Q: What does RPBE give for an ordered alloy with Hf on 1 of 16 Cu sites in Cu (space group Fm-3m) (neutral Cu15Hf cell of symmetry Im-3m, in tension along [110], other stresses relaxed)?
A: The tensile stress (true) at 1% extension is 0.91 GPa, the tensile stress (true) at 2.5% extension is 2.06 GPa, the tensile stress (true) at 5% extension is 3.08 GPa, the tensile stress (true) at 6.2% extension is 3.22 GPa, the tensile stress (true) at 7.5% extension is 3.18 GPa and the tensile stress (true) at 10% extension is 2.10 GPa.

Q: What does PBEsol ΔSCF on r2SCAN+rVV10 geometries give for a surface Ge atom (bonded to 3 Ge, and to O of the adsorbate; level with the adsorbate-free surface's top heavy atom) beside reacted atomic O (turned into OH (with H from the slab, on Ge)) on Ge(100)-(2×1), with one H on each dimer atom (coverage 0.78 per nm²) (remark: a 3p hole stands in for the 3d one; other products may be lower)?
A: The BE(Ge 3d5/2) relative to E_vac of the surface prior to adsorption (single-line experimental calibration) is 34.17 eV and the Ge 3d5/2 core-level shift with respect to the substrate line is 0.47 eV.

Task: estimate the DD-r2SCAN result for Sb on Hf's site in HfSiO4 (space group I41/amd) (net spin 1 μB at charge -2 and 0 μB at charge -3) (remark: one charge is never the lowest (negative U)).
Answer: ΔQ (-2/-3) 10.51 amu^½ Å and maximum atomic displacement between charge states -2 and -3 1.38 angstrom

Q: What does ωB97M-V/C-PCM//B3LYP-D4 give for the cleavage of the Ga–N bond by HCl in water for the GaF2(H2O)-NHGa(OH)2(H2O) cluster model of GaN (3 further explicit waters, etchant at 1 mol/L, its parts already together, a path on which the metal first binds the new group) (remark: this method missed its lab check; the metal has fewer neighbors than in many solids, so may react far more easily than its film; the metal may hold too few waters; ωB97M-V's barriers on metals are below measured ones; forms with a further bridge, which can be much lower, were left out)?
A: The Gibbs free energy of activation ΔG‡ at 25 °C for the greatest climb from the reactants or any previously reached minimum is 57.5 kJ mol⁻¹ and the log10 k (Eyring, per bond, k in s⁻¹, 25 °C, 1 M preassociated etchant) is 2.7.

Q: What does r2SCAN on HSE06 geometries give for the silicon-gallium pair (SiAs–GaAs) in GaAs (charge 0, spin 1/2, about C1 symmetry, nucleus: Ga with 1 Ga at 2.39 Å and 3 As at 2.43 to 2.49 Å, 2.39 Å from the atom with the most spin) (remark: sensitive to the k-mesh; rough, as it's sensitive to the k-mesh; the isotropic part lacks core polarization; in a test radical the isotropic part was over 25% off the all-electron value)?
A: The gallium-69 contact hyperfine constant is -48.3 MHz and the Ga-69 dipolar hyperfine constant A_dip (A∥ = A_iso + 2A_dip) is -1.19 MHz.

Q: What does r2SCAN+rVV10 give for the etch step *PH2 + *PH → *P + PH3(g) (PH3 forming from PH2 and a neighbouring PH; once the site has reacted with 3 HCl) on bare InP(110) (1.47 nm² cell) (remark: not checked against measurements; a better way to the gas may need less; a higher saddle may lie on the way; the initial surface may have a lower form; the reference surface relaxed to a lower form; the saddle covers only a later part of the step)?
A: The highest overall barrier between any state and a later state, with the desorption step counted is 1.46 eV.

Task: estimate the PBEsol on HSE06 geometries result for the tungsten-carbon pair (WHf–CO) in m-HfO2 (charge +1, spin 1/2, on the O site with 4 Hf at a mean 2.20 Å, about C1 symmetry, nucleus: O with 1 W at 1.96 Å and 2 Hf at 2.15 to 2.16 Å, 2.62 Å from the atom with the most spin) (remark: this charge is never the stable one).
Answer: isotropic hyperfine interaction with the oxygen-17 nucleus -8.32 MHz, uniaxial hyperfine constant b of the oxygen-17 nucleus (A∥ = a + 2b) -5.32 MHz, oxygen-17 quadrupole coupling constant (QCC) -2.72 MHz and integrated spin magnetization in the atom's Voronoi volume 0.033 electrons

Q: What does r2SCAN+rVV10//rev-vdW-DF2 give for the Si2H6* → 2 SiH3* step on MoSi2(112) (tetragonal, Si-terminated) at an F precoverage of 16.9 atoms per nm² (1.24 nm² cell) (remark: not checked against measurements; the surface itself rearranges; the layer rearranges into a higher form than its reference, and a lower one may exist; the layer has a lower arrangement that the search missed; may include a further rebuilding of the surface)?
A: The reaction energy for separately adsorbed reactants and products is 0.75 eV.

Q: What does transition-state theory on rev-vdW-DF2//r2SCAN+rVV10 give for the reaction O-Si(OH)(OEt)2* + H2O → O-Si(OH)2(OEt)* + EtOH (co-reactant's ligand exchange; following O-H* + Si(OEt)4 → O-Si(OEt)3* + EtOH and then O-Si(OEt)3* + H2O → O-Si(OH)(OEt)2* + EtOH; the grafted Si is bonded to one O of the surface) on hydroxylated α-cristobalite SiO2(101) (single silanols, 4.9 OH/nm²) (1.63 nm² cell) (remark: r2SCAN+rVV10 missed its lab check on barriers; a higher saddle may lie on the way)?
A: The log10(k/s⁻¹) from the adsorbed state at 300 °C is 2.2 and the log10(k/s⁻¹) from the adsorbed state at 400 °C is 3.6.

Q: What does HSE give for a Ga vacancy with added H near the interface of Si3N4 on the polar faces of Al0.25Ga0.75N (3.2 Å into the Al0.25Ga0.75N from interface 1, the metal face, (0001), of Al0.25Ga0.75N against Si3N4) (remark: one site in one model)?
A: The total spin magnetization in charge state -1 is 1 μB, the length of the shortest bond formed by the H atom, with N, charge state -1 is 1.027 angstrom, the IAO-based partial atomic charge on H at total charge -1 is 0.32 e and the highest Hirshfeld atomic spin density, on N, q = -1 is 0.76 μB.

Q: What does DD-PBE0 on HSE06 geometries give for Li on Ga's site next to S on O's site in β-Ga2O3 (space group C2/m) (charge +1, spin 1/2, on the Ga site with 4 O at a mean 1.84 Å and the O site with 3 Ga at a mean 1.91 Å, about C1 symmetry, nucleus: Li with 4 O at 1.79 to 2.22 Å, 1 S at 2.47 Å and 1 Ga at 2.50 Å, part of the defect, 2.47 Å from the atom with the most spin) (remark: this charge is never the stable one)?
A: The ⁷Li Fermi contact coupling A_iso is -0.75 MHz, the lithium-7 axial hyperfine parameter (A∥ − a_iso)/2 is 1.12 MHz, the ⁷Li quadrupole coupling constant (QCC) is 0.33 MHz and the integrated spin magnetization in the atom's Voronoi volume is -0.001 electrons.

Task: estimate the HSE result for the chlorine-aluminum pair (ClO–AlZr) in monoclinic ZrO2 (charge +1, spin 1/2, on the O site with 3 Zr at a mean 2.09 Å, about C1 symmetry) (remark: this charge is never the stable one).
Answer: total spin population on the Al atoms 0.00 electrons, total spin population on the Cl atoms 0.05 electrons, total spin population on the O atoms 0.98 electrons and total spin population on the Zr atoms -0.03 electrons

Q: What does harmonic transition-state theory on optB88-vdW//rev-vdW-DF2 give for the reaction Pt(CH3)3(Cp)* → Pt(CH2)(CH3)2(Cp)* + H* on Si-terminated PtSi(011) (axes b < a < c) precovered with 2.5 H per nm² (1.58 nm² cell) (remark: the same calculation in rev-vdW-DF2 missed its lab check on clean surfaces' barriers; may be too fast, as any rise to the separated fragments isn't counted)?
A: The lg(k_fwd/s⁻¹) at 200 °C is 2.1, the lg(k_fwd/s⁻¹) at 300 °C is 3.7 and the lg(k_fwd/s⁻¹) at 400 °C is 4.9.

Task: estimate the PBEsol on HSE06 geometries result for a Ga vacancy with added 2 H (charge -1; 2.3 Å into the amorphous InGaZnO4 from the interface; nearest its centre are Zn at 1.1 Å, O at 2.0 Å and O at 2.0 Å) in a stack of a-Al2O3/a-InGaZnO4 stack (remark: atoms' shifts narrowly missed their lab check; one small model of the interface; includes a wider rearrangement of the stack; an unsure alignment; the passivant doesn't stay bonded at the defect).
Answer: initial-state shift in the 2p binding energy of one zinc atom caused by the defect centered 1.1 Å away 0.13 eV, defect-induced chemical shift of the oxygen 1s binding energy (initial state, one atom, lower-valued of 2 environments at 2.0 Å from the defect centre) -0.59 eV, initial-state O 1s core-level shift (CLS) in binding energy due to the defect for a single atom at 2.0 Å from its centre (higher in value of 2 inequivalent sites there) 0.42 eV, initial-state shift in the 1s binding energy of one oxygen atom caused by the defect centered 2.1 Å away 1.24 eV, initial-state shift in the 2p binding energy of one gallium atom caused by the defect centered 2.6 Å away 0.36 eV and initial-state shift in the 1s binding energy of one oxygen atom caused by the defect centered 2.6 Å away 0.90 eV

Q: What does r2SCAN+rVV10 give for one O atom on free-standing graphene with a six-atom hole (one ring) whose 6 rim atoms are replaced by O (remark: r2SCAN+rVV10 missed the one such barrier measured; the top is that of leaving the landing site, not of the opening itself; changing places with one of the sheet's atoms may be far easier)?
A: The energy at the permeation saddle point (free-atom limit taken as zero) is -0.16 eV, the energy relative to ½ O2 at the transition state for passing through is 2.65 eV and the TS energy for passing through the layer relative to the pristine-layer adatom is 1.64 eV.

Task: estimate the DD-PBE0 on HSE06 geometries result for a substitutional molybdenum impurity at the aluminum site (MoAl) in AlN (charge -1, spin 2, about C1 symmetry, nucleus: Al with 4 N at 1.82 to 1.91 Å, 3.21 Å from the atom with the most spin).
Answer: e²qQ/h of ²⁷Al -5.06 MHz and integrated spin magnetization in the atom's Voronoi volume 0.034 electrons

Q: What does r²SCAN give for a substitutional germanium impurity at the carbon site (GeC) in W2C (space group P-31m, #162) (the lowest of the inequivalent sites)?
A: The q_Bader(Ge) is -0.50 e, the magnetic moment on the Ge atom is 0 μB, the relaxation volume ΔV_rel is 13.3 Å³ and the d_min(Ge-W) is 2.32 angstrom.

Q: What does LC-ωPBE-D3(BJ)/SMD//B3LYP-D4 give for the aqueous reaction H15FSi10 (SMILES F[SiH]1[SiH]2[SiH2][SiH]3[SiH2][SiH]([SiH2]2)[SiH2][SiH]1[SiH2]3) + HOCl → HCl + H15FOSi10 (SMILES F[SiH]1O[SiH]2[SiH2][SiH]3[SiH2][SiH]([SiH2]2)[SiH2][SiH]1[SiH2]3) (undissociated molecules at 1 mol/L in pure water, no explicit solvent) (remark: checked against only a few measurements)?
A: The ΔG_rxn at 25 °C is -408.0 kJ mol⁻¹.

Q: What does LAK on r2SCAN geometries give for an O atom (bonded to 1 Ga and 2 Zn; 3.75 Å from the defect) at an O vacancy (charge +2; the missing O was bonded to 1 In and 1 Ga; nearest metals In at 2.3 Å, Zn at 2.9 Å, Ga at 3.1 Å, In at 3.2 Å and In at 3.3 Å) in InGaZnO4 quenched into the amorphous state at 3 K ps⁻¹ (remark: such values missed their lab check; a learned potential made the glass; includes a lasting rearrangement of the glass)?
A: The C_Q(¹⁷O) is 5.24 MHz.

Task: estimate the r2SCAN+rVV10//rev-vdW-DF2 result for the reaction Ni(tmeda)(CH3)Cl* + H* → Ni(tmeda)Cl* + CH4* on Al-terminated Ni2Al3(10-11) (tmeda: tetramethylethylenediamine) (remark: this method puts whole depositions too far uphill; a bond is so stretched that an adsorbate may be little more than its pieces).
Answer: reaction energy for separately adsorbed reactants and products -0.31 eV

Q: What does CCSD(T)//ωB97X-D3(BJ) give for the protonolysis reaction Al(CH3O)(CH3)Cl(g) + CH3OH(g) → Al(CH3O)2Cl(g) + CH4(g)?
A: The enthalpy of reaction at 298 K is -124.5 kJ mol⁻¹.

Q: What does r²SCAN give for a Ga atom (bonded to 4 O; to 5 O without the defect; 3.75 Å from the defect) at interstitial H (charge -1; as H on metal; nearest metals In at 1.8 Å, In at 2.1 Å, Zn at 3.0 Å, In at 3.1 Å and In at 3.4 Å) in a-In–Ga–Zn–O with cation ratio In:Ga:Zn = 4:1:1 (remark: such values missed their lab check; a learned potential made the glass; usually not the lowest form at this charge)?
A: The ⁷¹Ga quadrupole coupling constant (C_Q) is 22.2 MHz and the asymmetry ηQ of the quadrupole coupling tensor is 0.30.

Q: What does optB88-vdW//rev-vdW-DF2 give for the reaction Ru(Me-amd)2(CO)* → Ru(Me-amd)2* + CO* on Al/Ru-terminated RuAl(110) (Me-amd: N,N'-dimethylacetamidinate) (remark: the same calculation in rev-vdW-DF2 missed its lab check; the saddle has no imaginary mode on a rigid slab; the barrier may be too low, as DFT didn't follow the whole path)?
A: The activation barrier relative to the adsorbed reactant is 0.09 eV.

Task: estimate the HSE06 at r2SCAN's lattice result for the hydrogen-fluorine pair (H_i–F_O) in α-SnO (charge +2, C1 symmetry, local vibrational mode: the highest of 3, mainly a stretch of O-H).
Answer: vibrational wavenumber in the harmonic approximation using a cell with 72 sites and a single k point 3440 cm⁻¹